First-principles data

B3Si (No. 74), N_B defect (site 4 of 4), sublattice concentration 1/24; r2SCAN; lattice constant a 8.242 Å; lattice constant b 12.76 Å; lattice constant c 6.129 Å; mean distance from the doped site to its 6 nearest neighbours 1.864 Å; change in volume per atom -1.071 %
LaTiPt2Zn (I-4m2); r2SCAN; lattice constant a 4.066 Å; lattice constant c 12.00 Å; density 10.75 g/cm³; mean distance to the nearest neighbour 2.720 Å; shortest distance between two atoms 2.603 Å
BaPdI4O12 (No. 1), Sn_I defect (site 3 of 4), 25% Sn substitution; PBEsol; lattice constant a 5.651 Å; lattice constant b 7.522 Å; lattice constant c 7.480 Å; mean distance from the doped site to its 3 nearest neighbours 2.017 Å
Ba2AgO3 (No. 71), N_O defect (next to 2 Ag), sublattice concentration 1/15; r2SCAN; lattice constant a 3.759 Å; lattice constant b 4.300 Å; lattice constant c 13.51 Å; mean distance from the doped site to its 2 nearest neighbours 2.115 Å; change in volume per atom 0.090 %
Sr2NiTaO6 (I4/m); r2SCAN; lattice constant a 5.526 Å; lattice constant c 7.854 Å
Zr2CoZn (No. 123), Al_Zn defect, sublattice concentration 1/8; PBEsol; lattice constant a 3.217 Å; lattice constant c 6.490 Å; mean distance from the doped site to its 8 nearest neighbours 2.876 Å; change in volume per atom 0.434 %
La2CuZn4Ga3 (No. 21), In_Zn defect (site 3 of 3), sublattice concentration 1/12; r2SCAN; lattice constant a 6.070 Å; lattice constant b 6.092 Å; lattice constant c 10.54 Å; mean distance from the doped site to its 5 nearest neighbours 2.711 Å; change in volume per atom 1.632 %
AgIn3 (No. 221); r2SCAN; lattice constant a 6.723 Å